Compound  Space group  Case  Method  Computed band gap E_g [eV]
tetragonal Sr₂HfSnO₆ (strontium hafnium tin oxide)  P4/mmm  at 4 gigapascals  HSE06@PBE  4.8
monoclinic Ga₃AlSb₄ (gallium aluminum antimonide)  Pc  -  HSE06@PBE  1.0
rhombohedral CdZnS₂ (cadmium zinc sulfide)  R3m  -  mBJ  2.9
trigonal SrMg₂P₂ (strontium magnesium phosphide)  P3̄m1  at the lattice parameters of SrMg₂As₂  HSE06@PBE  2.2
trigonal TaWS₂Se₂  P3m1  biaxial ε_∥ = +1.5%, (0001) plane  DFT (LDA)  0.0
trigonal TiZr₂O₆ (titanium zirconium oxide)  P3̄m1  at the lattice parameters of HfZr₂O₆  DFT (LDA)  1.8
BiInSe₂Te  -  nanosheet, ε_biax = +1% in plane  DFT-PBE  1.0
monoclinic Hf₃Zr₃N₄O₆  Cm  -  DFT-r2SCAN  3.3
niningerite (magnesium sulfide)  -  biaxial ε_∥ = +1.5%, (111) plane  GW (G0W0@PBE)  4.1
rhombohedral Co₃NiGeSi₃  R3  biaxial ε_∥ = -2%, (0001) plane  DFT-PBE  0.0
monoclinic Bi₄AsO₄Br  C2/m  -  PBEsol0  1.2
trigonal GaBNP  P3m1  -  DFT-HSE06  1.3